Simulation summary

Q: What does r2SCAN meta-GGA give for cleavage along the (0001) plane of Si3N4 (P63/m) (β-Si3N4-type structure, cut between atomic planes 1.45 Å apart, with Si and N outermost on both sides)?
A: The number of broken bonds per unit area is 12.0 per nm² and the elastic stiffness C′_33 (x′_3 along the plane normal) is 573 GPa.

Task: estimate the r2SCAN meta-GGA result for cleavage along the (211) plane of RuAl (Pm-3m) (cut between atomic planes 1.22 Å apart, with Ru and Al outermost on both sides).
Answer: number of broken bonds per unit area 73.5 per nm² and elastic stiffness C′_33 (x′_3 along the plane normal) 386 GPa

Task: estimate the r2SCAN meta-GGA result for cleavage along the (211) plane of MgO (Fm-3m) (cut between atomic planes 0.86 Å apart, with Mg and O outermost on both sides).
Answer: number of broken bonds per unit area 37.1 per nm² and elastic stiffness C′_33 (x′_3 along the plane normal) 367 GPa

Q: What does r2SCAN meta-GGA give for cleavage along the (100) plane of FeAl (Pm-3m) (cut between atomic planes 1.42 Å apart, with Fe outermost on one side and Al on the other) (remark: a lower, probably false magnetic state was set aside)?
A: The number of broken bonds per unit area is 74.4 per nm² and the elastic stiffness C′_33 (x′_3 along the plane normal) is 299 GPa.

Task: estimate the r2SCAN meta-GGA result for cleavage along the (310) plane of Ir (Fm-3m) (cut between atomic planes 0.61 Å apart).
Answer: number of broken bonds per unit area 59.9 per nm² and elastic stiffness C′_33 (x′_3 along the plane normal) 665 GPa

Q: What does r2SCAN meta-GGA give for cleavage along the (100) plane of PtAl2 (Fm-3m) (fluorite-type structure, cut between atomic planes 1.47 Å apart, with Pt outermost on one side and Al on the other)?
A: The number of broken bonds per unit area is 34.5 per nm² and the elastic stiffness C′_33 (x′_3 along the plane normal) is 191 GPa.

Task: estimate the r2SCAN meta-GGA result for cleavage on the (111) plane of ZnS (F-43m) (cut between atomic planes 2.34 Å apart, with Zn outermost on one side and S on the other).
Answer: number of broken bonds per unit area 7.9 per nm² and elastic stiffness C′_33 (x′_3 along the plane normal) 147 GPa

Task: estimate the r2SCAN meta-GGA result for cleavage along the (001) plane of WSi2 (I4/mmm) (C11b structure, cut between atomic planes 1.32 Å apart, with Si outermost on both sides).
Answer: number of broken bonds per unit area 58.2 per nm² and elastic stiffness C′_33 (x′_3 along the plane normal) 586 GPa

Task: estimate the r2SCAN meta-GGA result for cleavage along the (100) plane of Nb (Im-3m) (cut between atomic planes 1.65 Å apart).
Answer: number of broken bonds per unit area 55.0 per nm² and elastic stiffness C′_33 (x′_3 along the plane normal) 254 GPa

Task: estimate the r2SCAN meta-GGA result for cleavage on the (110) plane of C (Fd-3m) (cut between atomic planes 1.26 Å apart).
Answer: number of broken bonds per unit area 22.3 per nm² and elastic stiffness C′_33 (x′_3 along the plane normal) 1209 GPa

Task: estimate the r2SCAN meta-GGA result for cleavage along the (0001) plane of Ti (P63/mmc) (cut between atomic planes 2.32 Å apart) (remark: in r2SCAN the structure is unstable, or nearly so, even before it's strained).
Answer: number of broken bonds per unit area 40.2 per nm² and elastic stiffness C′_33 (x′_3 along the plane normal) 198 GPa